First-principles data

At the r2SCAN meta-GGA level, CdHg<sub>4</sub>Se<sub>2</sub>STe<sub>2</sub> (Cm) shows an average nearest-neighbor distance around Se (CN = 4) of 2.689 Å and an average nearest-neighbor distance around S (CN = 4) of 2.601 Å.

At the r2SCAN meta-GGA level, Hg<sub>3</sub>Zn<sub>3</sub>Se<sub>2</sub>S<sub>2</sub>Te<sub>2</sub> (Cm) shows an average nearest-neighbor distance around Se (CN = 4) of 2.614 Å and an average nearest-neighbor distance around S (CN = 4) of 2.498 Å.

At the r2SCAN meta-GGA level, CdHgSeS (Cc) shows an average nearest-neighbor distance around Se (CN = 4) of 2.662 Å and an average nearest-neighbor distance around S (CN = 4) of 2.561 Å.

At the r2SCAN meta-GGA level, PbCd<sub>3</sub>SeS<sub>3</sub> (Cm) shows an average nearest-neighbor distance around Se (CN = 4) of 2.735 Å and an average nearest-neighbor distance around S (CN = 4) of 2.624 Å.